Simulation summary

Na2ZrSe3 [C2/m] by r2SCAN -> averaged Na self-IFC 33 N/m, averaged Zr self-IFC 129 N/m, averaged Se self-IFC 95 N/m
tetragonal cesium protactinium oxide Cs4Pa3O10 [I4/mmm] by r2SCAN -> Cs root mean square displacement (1D RMSD) at 0 K 0.041 Å, Pa root mean square displacement (1D RMSD) at 0 K 0.026 Å, O root mean square displacement (1D RMSD) at 0 K 0.066 Å
Hf4TiC5 [I4/m] by r2SCAN -> upper limit of the phonon spectrum 723 cm⁻¹, arithmetic mean of the phonon frequencies 373 cm⁻¹, equivalent Debye temperature for the first phonon frequency moment 716 K, largest frequency gap in the phonon band structure 70 cm⁻¹, zero-point vibrational energy (ZPVE) 69.4 meV/atom, constant-volume specific heat (Cv, 298 K) 0.226 J g⁻¹ K⁻¹
monoclinic BaSn2O2(OH)2 [P21/m], valence-band holes by r2SCAN with spin–orbit coupling -> Seebeck coefficient S at T = 300 K and doping concentration 1e+18 cm⁻³ 602 μV/K, Seebeck coefficient S at T = 300 K and doping concentration 1e+19 cm⁻³ 404 μV/K, Seebeck coefficient S at T = 300 K and doping concentration 1e+20 cm⁻³ 211 μV/K, Seebeck coefficient S at T = 300 K and doping concentration 1e+21 cm⁻³ 57 μV/K
PdInTaO6 [P42nm], at 600 K by r2SCAN -> phonon frequency at which cumulative κ_lat reaches 50% of the total 68 cm⁻¹, phonon frequency at which cumulative κ_lat reaches 90% of the total 175 cm⁻¹
triclinic lithium lanthanum vanadium oxide LiLa2VO6 [P-1] by r2SCAN -> root mean square displacement (RMSD) of V along the crystallographic a axis at 298 K 0.075 Å, rms displacement of V along the b axis at 298 K 0.075 Å, rms vibrational amplitude of vanadium in the c direction at 298 K 0.073 Å, root mean square displacement (RMSD) of O along the crystallographic a axis at 298 K 0.093 Å, rms displacement of O along the b axis at 298 K 0.093 Å, rms vibrational amplitude of oxygen in the c direction at 298 K 0.094 Å
rhombohedral mercury cadmium telluride HgCd4Te5 [R3m] by r2SCAN+rVV10 and r2SCAN -> maximum thickness-shear electromechanical coupling coefficient k² 0.4 %, maximum e_31,f 0.10 C/m2, maximum piezoelectric energy-harvesting figure of merit (FOM) 0.1 GPa
triclinic lutetium hafnium oxide Lu4Hf3O12 [P-1], at 300 K by r2SCAN -> cubic force at classical thermal amplitudes (% of harmonic) 14, four-phonon percentage of the total scattering rate of heat-carrying phonons 5, off-diagonal contribution to lattice thermal conductivity in percent 8
tetragonal magnesium cadmium zinc selenide Mg2CdZnSe4 [I-42m] by r2SCAN -> Kurtz–Perry effective second-harmonic generation coefficient d_KP 9.02 pm/V, maximum SHG coefficient d for parallel pump and harmonic polarizations 12.3 pm/V, Miller coefficient 0.121 pm/V
tetragonal MgCdGe2As4 [I-4], conduction electrons by HSE06 with spin–orbit coupling -> Seebeck coefficient S at T = 600 K and doping concentration 1e+18 cm⁻³ -271 μV/K, Seebeck coefficient S at T = 600 K and doping concentration 1e+19 cm⁻³ -114 μV/K, Seebeck coefficient S at T = 600 K and doping concentration 1e+20 cm⁻³ -102 μV/K
rhombohedral magnesium nickel fluoride MgNiF6 [R-3], conduction electrons by HSE06 with spin–orbit coupling (remark: The electrons are so heavy that they may hop rather than move in bands, which the calculation assumes) -> max. power factor/τ (T = 300 K) 16 ×10¹⁰ W/(m K² s), max. power factor/τ (T = 600 K) 15 ×10¹⁰ W/(m K² s), max. power factor/τ (T = 900 K) 12 ×10¹⁰ W/(m K² s)
alpha-VO(SO4), at 600 K by r2SCAN+U+rVV10 -> phonon thermal conductivity along the a axis 8.1 W/(m K), κ_lat (b axis) 8.1 W/(m K), κ_L along c 2.9 W/(m K)